Simulation summary

When the initial uptake of MoCl5 after the inhibitor aniline (100 Pa; a layer with a one-molecule gap in each cell wherever it stays) on bare Mo(110) versus 4H-SiC(0001), with one OH on each top Si atom (precursor partial pressure 10 Pa) is calculated with transition-state theory on r²SCAN+rVV10 (no better than guessing on published processes) (remark: this method missed its lab check on sticking probabilities; first steps on ideal surfaces, not a film's selectivity; this approach missed its lab check on selectivity; uptake on Mo(110) may be too high; uptake on hydroxylated SiC may be too high), the log₁₀ of the uptake selectivity ratio, Mo(110) over hydroxylated SiC, at 250 °C is 8.4, the log₁₀ of the uptake selectivity ratio, Mo(110) over hydroxylated SiC, at 400 °C is 7.9 and the log₁₀ of the uptake selectivity ratio, Mo(110) over hydroxylated SiC, at 550 °C is 7.6.